Formula & Symmetry & Functional & Remark & Result \\
\hline
HgPaI6 & C2/m, no. 12 & r2SCAN+rVV10 & - & nearest neighbours (Hg–I) 2.97 Å; nearest neighbours (Pa–I) 2.98 Å \\
Co4Ni15Pd & P4/mmm, no. 123 & r2SCAN meta-GGA & - & net moment 0.97 μB per atom \\
Nb3MoCo2 & Fmm2, no. 42 & r2SCAN meta-GGA & - & field gradient Vzz (Mo) -2.44 ×10²¹ V/m²; field gradient's asymmetry (Mo) 0.63; quadrupole coupling size (Mo) 1.30 MHz; highest NQR line (Mo) 0.366 MHz; field gradient Vzz (Co) 1.17 ×10²¹ V/m²; field gradient's asymmetry (Co) 0.76 \\
PrMgSi2 & I4_1/amd, no. 141 & r2SCAN meta-GGA & 4f levels left out & theoretical band gap 0.00 eV \\